Computed values

O hopping along C(for Si²⁺)-Ge(for Si³⁺)-O at a Si(001)/SiO2 interface, model B (entry 16: Si-Si 2.32 Å, Si-O-Si 138°) at -4.0% strain with charge +1
functional: PET-MAD (a learned potential)
formation energy relative to the atom in crystalline Si and a host with the same charge: 0.108 eV
energy change in the hop: 4.88 eV